1. Cu2HgSiSe2S2 in C2: r2SCAN elastic stiffness C46 -1.5 GPa
2. Yb2ZnOsO6 in C2/m: r2SCAN elastic stiffness C44 37.9 GPa, elastic stiffness C55 56.7 GPa, elastic stiffness C66 31.5 GPa, elastic stiffness C15 -26.6 GPa, elastic stiffness C25 -17.5 GPa, elastic stiffness C35 -32.9 GPa